HSE predicts that a neutral indium self-interstitial in MgZr5In6 in P-1, No. 2 (24-atom host supercell, chemical potentials taken from the elemental phases) (remark: doubtful: it includes the strain energy of another functional's geometry) has a ΔEf of 2.33 eV.
vdW-DF-cx gives the (10-10) surface of MgCd3Zn2S6 in P31m (12.0 Å film) (remark: doubtful: it includes the strain energy of another functional's geometry) a surface energy per unit area of 0.53 J m⁻².
r2SCAN+D4 gives a neutral H interstitial in MgCu5 in R32 (24-atom cell, Mg-rich) (remark: doubtful: it includes the strain energy of another functional's geometry) a ΔEf of 0.21 eV.
SevenNet-0 (machine-learned potential) predicts that tin replacing selenium in chalcopyrite CuAlSe2 in I-42d, No. 122 (1 out of 16) has a substitution energy of 2.36 eV.
HSE predicts that the (11-20) ilmenite NiTiO3 surface (film 10.0 angstroms in thickness) (remark: not the ground state) has a magnetization M of 0.40 μ_B/atom.
optB86b-vdW predicts that Li2PtF6 in P42/mnm, No. 136 (remark: doubtful: it includes the strain energy of another functional's geometry) has an E_form of -2.24 eV per atom.
PET-OMat-S (machine-learned potential) predicts that the (10-10) surface of CoPt5 in P-62m (4.1 Å film) has a surface energy per unit area of 2.02 J m⁻².
HSE gives MgRu2Sn2 in P4/mbm a calculated band gap of 0.00 eV.
HSE gives a 2D sheet of Pt2SSe2Te in P21, No. 4 (4-layer slab) a calculated direct band gap of 1.089 eV and a harmonic mean of the directional hole effective masses of 0.810 m_e.
PET-MAD-S 1.6 (machine-learned potential) gives Sb2Si3S9 in P63/m, No. 176 a bulk elastic modulus of 18 GPa.
rev-vdW-DF2 gives In2Ga2Te3S3 in Cm, No. 8 (remark: doubtful) an imaginary refractive index (193 nm) of 2.191.
PET-OMAD-S (machine-learned potential) gives MgCdZn2S4 in I-42m, No. 121 a C44 of 32.14 GPa, a maximum phonon frequency at Γ (simulation cell) of 368.6 cm⁻¹, a polycrystalline Poisson's ratio ν (Hill average) of 0.340, a polycrystalline P-wave velocity of 5.035 km/s, an aggregate shear-wave velocity VS of 2.478 km/s and a ΘD (elastic) of 298.8 K.
AM05 predicts that a neutral oxygen vacancy defect (3-fold site) in RbKI2O6 in Pm, No. 6 (cell size N_atoms = 30) has a calculated maximum bandgap in the neighbourhood of the Fermi energy of 1.836 eV and a calculated electronic gap between occupied and empty levels of 1.836 eV.
PET-OMat-S (machine-learned potential) gives CoPtIr2Ge2Si6 in Pm, No. 6 an E_form of -0.39 eV per atom.
HISS gives CaLaZnIn in F-43m, No. 216 an electronic DOS in a window of about ±0.2 eV centered on the Fermi energy of 0.342 states/eV per atom and an average vF of 6.290 10⁵ m/s.
GGA-PBEsol gives TiVFeCo in F-43m, No. 216 an electronic DOS in a window of about ±0.2 eV centered on the Fermi energy of 0.956 states/eV per atom, an average vF of 2.385 10⁵ m/s, a spin polarization P close to the Fermi level of 57.69 %, an arithmetic mean of the Voigt and Reuss shear moduli of 69.66 GPa, a Young's modulus E in the Hill approximation of 188.7 GPa and a C11 of 305.4 GPa.